Ca6Sn2O (#164) | GGA-PBEsol | V/N: 25.6 A^3/atom
BaAs2P (#12), (001) face, film thickness 13.5 Å | HSEsol | electron affinity (EA): 3.19 eV
TaWN (P3m1), neutral Ta vacancy, 27-atom cell, from the pure elements | r²SCAN (remark: doubtful) | formation enthalpy: 0.21 eV
CoNi2Cu (R-3m) | EAM (force field) (remark: without LO-TO splitting) | highest phonon wavenumber at q = 0 (without LO–TO splitting): 312 1/cm
tetragonal yttrium dicarbide (#139), Ba incorporated on the Y sublattice (BaY), 1/8 substitution | r2SCAN+D3(BJ) | density of electronic states g(E) within roughly 0.4 eV on either side of the Fermi level: 0.251 states/eV per atom
Y3Se2 (#167), (11-20) face, film thickness 13.7 Å | r²SCAN | E_vac − E_F: 2.70 eV
Ni2CuAl5 (#160), neutral Al vacancy defect (VAl) (site 2 of 5), 32-atom supercell | r²SCAN | average outward movement of the atoms coordinating the defect site: -0.015 Å | greatest distance moved by any host atom: 0.041 Å
juangodoyite Na2CuC2O6 (#14), Li incorporated on the Na sublattice (LiNa), 1/8 substitution | GGA-PBEsol | total magnetization of the cell: 4 μB | largest atomic spin magnetic moment: 0.590 μB